Formula  Space group  System  Method  Electron-phonon coupling strength
Zr5Mo  C2/m  spin-orbit: if heavy  linear response in r2SCAN  0.98